Calculated properties

Si(100)-(2×1), with one OH and one H on each dimer, and every OH on the same side of the row, etch step (*Si)2(*SiH)Si(OH) + HBr(g) → (*Si)2SiBr(OH) + *SiH2 (HBr breaking the Si-Si dimer bond), 1.18 nm² cell / RPBE//r2SCAN+rVV10 (remark: not checked against measurements) / adsorption energy before reaction (negative if bound): -0.08 eV / reaction energy with the separated reactants as the zero of energy: -0.24 eV
amorphous SiO2 with a surface OH concentration of 4.1 × 10¹⁴ cm⁻², etch step (*O)3SiF + HCOOH(g) → (*O)2SiF(OCHO) + *OH (HCOOH breaking the Si-O back bond), at the Si that starts bonded to F at 1.59, O at 1.60, O at 1.61 and O at 1.63 Å, whose 1.63 Å bond breaks, 1.45 nm² cell / HSE06-D3(BJ)//r2SCAN+rVV10 (remark: not checked against measurements; one patch of a glass that a learned potential made; one site of one small amorphous model; the reference surface relaxed to a lower form; the surface is metastable, as it has a lower form) / reactant adsorption energy (negative if bound): -0.82 eV / product energy minus the sum of the isolated reactant energies: -0.85 eV / reaction energy from separated reactants to product at the most favorable site found: -1.13 eV